Calculations on a neutral Si vacancy (site 1 of 3) in GeSi5 in C2/m (36-atom cell) with DFT (PBEsol) yield an average outward relaxation of the first-neighbor shell around the defect of -0.237 Å and a maximum host-atom displacement of 0.503 Å.